1. monoclinic Pd₂AuAg₂In₂ intermetallic (C2/m), (100) surface plane, 13.7 Å thick film: DFT-PBEsol density of electronic states g(E) within roughly 0.2 eV on either side of the Fermi level 0.349 states/eV per atom
2. hexagonal calcium cobalt arsenide (CaCo₆As₄) (P6̄m2), cobalt-site rhodium (RhCo) (11-fold site), substituted fraction x = 1/18: rev-vdW-DF2 density of electronic states g(E) within roughly 0.4 eV on either side of the Fermi level 0.704 states/eV per atom
3. MgHfPt2Sb2 (I-42d): HSE12s theoretical VBM–CBM gap 0.17 eV
4. orthorhombic Sc₇Si₂Te₂ (Imm2): rev-vdW-DF2 density of electronic states g(E) within roughly 0.4 eV on either side of the Fermi level 1.025 states/eV per atom
5. Sc5Pd4Zn (P4/mmm), (101) surface, 9.6 Å film: DFT-HSE06 theoretical VBM–CBM gap 0.00 eV
6. cubic platinum silicide (PtSi₂) (Fm3̄m): SCAN V/N 15.6 Å³/atom
7. cubic Zr₂MoRh intermetallic (Fm3̄m), neutral antisite zirconium on the rhodium sublattice (ZrRh), 32-atom cell, μi = μi(pure element): r2SCAN-L energy of formation 1.84 eV
8. Np2Pd2In (P4/mbm), (100) surface, 3.8 Å film: PBEsol+SOC (remark: not the ground state) work function φ 3.29 eV
9. Y3Sn3Ge (Cmcm): DFT-r2SCAN density of electronic states g(E) within roughly 0.4 eV on either side of the Fermi level 0.364 states/eV per atom
10. triclinic SnGe₅S₃Te₃ (P1), germanium-site gallium (GaGe) (site 3 of 5), substituted fraction x = 1/10: DFT-HSE06 theoretical largest eigenvalue gap in the neighborhood of the Fermi level 0.318 eV, theoretical energy gap between occupied and unoccupied states 0.000 eV
11. ZrNbMoN3 (P-3m1), neutral Mo-on-Nb antisite, 48-atom cell, from the pure elements: r2SCAN+SOC (remark: doubtful: it includes the strain energy of another functional's geometry) energy of formation 1.88 eV
12. tetragonal BaRhIrSn₂ intermetallic (I4̄m2), (100) surface plane, 4.4 Å thick film: DFT-HSE06 work function φ 3.67 eV
13. hexagonal Ru₃Ga intermetallic (P6₃/mmc): PET-OMAD-S (machine-learned potential) ΔEf 0.05 eV/atom
14. tetragonal Mg₄Pt₅Al intermetallic (P4/mmm): DFT-r2SCAN density of electronic states g(E) within roughly 0.4 eV on either side of the Fermi level 0.231 states/eV per atom
15. monoclinic TiSi₄C₅ (Cm): GFN1-xTB (tight binding) theoretical largest eigenvalue gap in the neighborhood of the Fermi level 0.960 eV, theoretical energy gap between occupied and unoccupied states 0.960 eV
16. Na4In4AsP3 (P1): SevenNet-l3i5 (machine-learned potential) modulus of rigidity (Hill average) 11.60 GPa, E_Hill 30.18 GPa, maximum zone-centre phonon frequency ω_max of the modelled cell 248.0 cm⁻¹, excess enthalpy over a mechanical mixture of C2/m NaInP and C2/m NaInAs -2.061 meV per atom, Poisson's ratio νH in the Hill approximation 0.301, polycrystalline P-wave velocity 3.295 km s⁻¹